We ran rev-vdW-DF2//r²SCAN+rVV10 on the reaction N-H* + RuO4 → N-RuO3(OH)* (with one of the surface's N pulled off it and onto the Ru in the product's settled form) on aminated m-HfO2(001) with 3.8 bridging NH2/nm² and 3.8 bridging OH/nm² (1.06 nm² surface unit cell) (remark: r2SCAN+rVV10 missed its lab check on barriers; includes a rearrangement of the surface; the slab has a lower form) and found that its barrier height measured from the adsorbed state is 1.58 eV.

When the reaction Mo(CO)6 → Mo(CO)5* + CO on α-cristobalite SiO2(101) with a surface Si-H density of 4.9 nm⁻² (1.63 nm² surface unit cell) is calculated with optB88-vdW//r²SCAN+rVV10 (remark: r2SCAN+rVV10 missed its lab check on barriers; a lower path may exist; the saddle may be that of another motion), the barrier height measured from the adsorbed state is 1.54 eV and the ΔE‡ relative to the separated reactants is 1.02 eV.

We ran optB88-vdW//r²SCAN+rVV10 on the reaction RuCpEt(CO)2 → C9H9O2Ru* + H* (by C-H scission, with the H going to the surface's N; RuCpEt(CO)2 = dicarbonyl(cyclopentadienyl)(ethyl)ruthenium) on clean TiN(100) (1.16 nm² surface unit cell) (remark: r2SCAN+rVV10 missed its lab check on barriers) and found that its barrier height measured from the adsorbed state is 1.52 eV and its ΔE‡ relative to the separated reactants is 0.00 eV.

When the reaction Cl* + Si3H8 → H* + SiH(SiH3)2Cl on Si(100)-(2×1), with one Cl on each dimer atom (1.18 nm² cell) is calculated with rev-vdW-DF2//r²SCAN+rVV10 (remark: r2SCAN+rVV10 missed its lab check on barriers), the barrier height measured from the adsorbed state is 1.53 eV and the ΔE‡ relative to the separated reactants is 1.21 eV.

When the reaction Ru(EtCp)(dmpd) → Ru(EtCp)* + dmpd* (Ru(EtCp)(dmpd) = (2,4-dimethylpentadienyl)(ethylcyclopentadienyl)ruthenium) on bare Co(0001) slab (0.84 nm² surface unit cell) is calculated with optB88-vdW//r²SCAN+rVV10 (remark: r2SCAN+rVV10 missed its lab check on barriers; a lower, reacted state exists; crowded by its periodic images), the barrier height measured from the adsorbed state is 0.56 eV.

We ran ωB97M-V//r²SCAN+rVV10 on the reaction C6H12BO3* + H* → C6H13BO3 at a full inhibitor layer of pinacolborane (bound by HBpin + H* → BC6H12O2* + H2; 2.7 per nm²) on amorphous Al2O3 with 7.2 OH per nm² (1.11 nm² cell) (remark: r2SCAN+rVV10 missed its lab check on layers' densities and losses; one patch of a glass that a learned potential made; the slab has a lower form) and found that its activation energy barrier is 0.76 eV, its ΔE_rxn to the adsorbed products is 0.53 eV, its ΔE_rxn (separated products) is 1.61 eV and its energy required to desorb the gaseous product is 1.08 eV.

We ran HSE06-D3(BJ)//r²SCAN+rVV10 on the reaction Mo(PhEt)2 → Mo(PhEt)* + PhEt (Mo(PhEt)2 = bis(ethylbenzene)molybdenum) on amorphous WO3 with 4.1 OH per nm² (a model of tungsten's native oxide) (1.46 nm² cell) (remark: r2SCAN+rVV10 missed its lab check on barriers; a lower path may exist; an electron probably moves on adsorption; from a constrained structure, not a true saddle; its electronic state is in doubt; one patch of a glass that a learned potential made; the adsorbed molecule is an ion) and found that its barrier height measured from the adsorbed state is 0.87 eV.

We ran r²SCAN+rVV10 on the reaction Co(CO)3(NO) → Co(CO)2(NO)* + CO* on bare Ru(0001) (1.01 nm² cell) (remark: this method missed its lab check on barriers; the saddle may be that of another motion) and found that its barrier height measured from the adsorbed state is 0.27 eV and its ΔE‡ relative to the separated reactants is -3.88 eV.

We ran rev-vdW-DF2//r²SCAN+rVV10 on the reaction N-[C6H12BO2]* + Hf(NMe2)4 → N-Hf(NMe2)3* + [C6H12BO2]NMe2 (Hf(NMe2)4 = tetrakis(dimethylamido)hafnium) at a full inhibitor layer of pinacolborane (bound by HBpin + H* → BC6H12O2* + H2; 1.7 per nm²), less one molecule per cell, on amorphous Si3N4 with 4.3×10¹⁴ cm⁻² NH2 and 4.3×10¹⁴ cm⁻² NH (1.16 nm² surface unit cell) (remark: not checked against measurements; crowded by its periodic images; its edge-sharing tetrahedra may be unusually reactive; one patch of a glass that a learned potential made; the slab has a lower form) and found that its barrier height measured from the adsorbed state is 2.34 eV.

We ran rev-vdW-DF2//r²SCAN+rVV10 on the reaction MoF5* + H2 → MoHF4* + HF on disordered RuO2 layer on Ru(0001), with 3.8 OH per nm² (a model of ruthenium's native oxide), carrying the product of O-H* + MoF6 → O-MoF5* + HF (1.57 nm² cell) (remark: not checked against measurements; its electronic state is in doubt; one patch of a glass that a learned potential made; the precursor's own reaction is doubtful) and found that its barrier height measured from the adsorbed state is 1.24 eV and its ΔE‡ relative to the separated reactants is 1.12 eV.

When the reaction Ru(chd)(CO)2* + H2 → RuH(CO)2(chd·H)* (and then RuC8H10O2 leaves to the gas) on Ru(chd)(CO)3-dosed a-Ta2O5, 4.7 OH/nm², i.e. Ru(chd)(CO)3 → Ru(chd)(CO)2* + CO (1.27 nm² surface unit cell) is calculated with rev-vdW-DF2//r²SCAN+rVV10 (remark: not checked against measurements; a higher saddle may lie on the way; a lower path may exist; one patch of a glass that a learned potential made; the precursor's own reaction is doubtful; the saddle may be that of another motion; the slab has a lower form), the barrier height measured from the adsorbed state is 0.81 eV and the ΔE‡ relative to the separated reactants is 0.73 eV.

When the reaction O-H* + Ru(C6H6)(chd) → O-Ru(chd)(C6H6·H)* (Ru(C6H6)(chd) = (benzene)(1,3-cyclohexadiene)ruthenium) on hydroxylated monoclinic ZrO2 (-111) surface with a bridging OH density of 4.5 nm⁻² (1.33 nm² surface unit cell) is calculated with rev-vdW-DF2//r²SCAN+rVV10 (remark: r2SCAN+rVV10 missed its lab check on barriers; a higher saddle may lie on the way; a lower path may exist), the barrier height measured from the adsorbed state is 2.17 eV and the ΔE‡ relative to the separated reactants is 1.39 eV.

We ran rev-vdW-DF2//r²SCAN+rVV10 on the reaction RuCp2 → Ru(C5H5)* + C5H5* (RuCp2 = bis(cyclopentadienyl)ruthenium) on Si0.5Ge0.5(100)-(2×1), with one H on each dimer atom (1.22 nm² cell) (remark: r2SCAN+rVV10 missed its lab check on barriers; a lower path may exist; one random arrangement of the alloy; other bonds change too; the saddle covers only part of the step) and found that its barrier height measured from the adsorbed state is 2.85 eV and its ΔE‡ relative to the separated reactants is 2.32 eV.